Task: estimate the derived from r²SCAN and from the RPA on formation and cohesion (on r²SCAN's orbitals) result for CuBi2KS4 (space group Cmc2_1, No. 36).
Answer: formation energy difference (RPA − DFT) 0.006 eV per atom

Task: estimate the derived from r²SCAN and from the RPA on formation and cohesion (on r²SCAN's orbitals) result for rock-salt TaC (space group Fm-3m).
Answer: formation energy difference (RPA − DFT) -0.042 eV per atom

Q: What does derived from r²SCAN and from the RPA on formation and cohesion (on r²SCAN's orbitals) give for Pd12Ba2Ge7 (space group P-6, No. 174)?
A: The formation energy difference (RPA − DFT) is 0.005 eV per atom.

Q: What does derived from r²SCAN and from the RPA on formation and cohesion (on r²SCAN's orbitals) give for LiSrGaN2 (space group C2/m)?
A: The formation energy difference (RPA − DFT) is 0.024 eV per atom.